Computed values

The (010) surface plane of ordered Mg0.25Cd0.5Zn0.25Te in Cm, #8 (6.9 Å thick film) was studied in GGA-PBE, where its avg. NN distance rNN equals 2.727 Å, its film thickness (nucleus to nucleus) equals 5.091 Å and its minimum atomic pair distance r_min equals 2.614 Å.
The (010) surface plane of PtNiGeSi in Pmc21, #26 (11.9 Å thick film) was studied in GGA-PBEsol (remark: doubtful: it includes the strain energy of another functional's geometry), where its E_surf equals 2.13 J/m2.
Within r²SCAN, a substitutional nitrogen impurity at the sulfur site in ordered Mg0.5Zn0.5S0.25Se0.75 in P3m1, #156 (site fraction 1/4) is found to have a substitution energy of 3.57 eV.
AuBe5-type LuCu5 was studied in GGA-PBE, where its density of states N(E) averaged over approximately EF ± 0.4 eV equals 0.493 states/eV per atom.
Within GGA-PBE, SnSi7 in P-4m2 is found to have an a-axis lattice constant of 3.964 Å and a unit cell dimension c of 11.25 Å.
A neutral cadmium-site vacancy (4-fold site) in Cd2AsI in R3m, #160 (28-atom simulation cell, with respect to the elemental phases) was studied in MACE-MPA-0 (machine-learned potential), where its defect formation energy equals 0.63 eV.
Within GGA-PBEsol, CaTaO3 in R-3m, #166 is found to have an a-axis lattice constant of 5.634 Å, a unit cell dimension c of 6.917 Å, a D_calc of 7.049 g/cm³, an avg. NN distance rNN of 2.158 Å and an average bond length from Ca to its 12 closest atoms of 2.819 Å.
Within PBE+D3(BJ), a sheet of Hf2ZrSe6 in R-3 (1 layer) is found to have an avg. NN distance rNN of 2.677 Å, a thickness d from the bottommost to the topmost atom of 3.176 Å and an a-axis lattice constant of 6.477 Å.